Within DFT-r2SCAN, a hafnium–silicon defect pair (Hf<sub>Ge</sub>–Si<sub>Ge</sub>) in quartz-type GeO<sub>2</sub> (charge 0, C1 symmetry) is found to have an interatomic distance d_Si–O from the defect Si, averaged over 4 adjacent O atoms of 1.624 angstrom and a net integrated spin magnetization of 0 Bohr magnetons.

An aluminum–silicon defect pair (Al<sub>Ga</sub>–Si<sub>Ga</sub>) in beta-Ga<sub>2</sub>O<sub>3</sub> (charge +1, at a 6-fold site of Ga and a 4-fold site of Ga, Cs symmetry) was studied in HSE06 at r2SCAN's lattice, where its interatomic distance d_Si–O from the defect Si, averaged over 4 adjacent O atoms equals 1.651 angstrom and its interatomic distance d_Al–O from the defect Al, averaged over 3 adjacent O atoms equals 1.881 angstrom.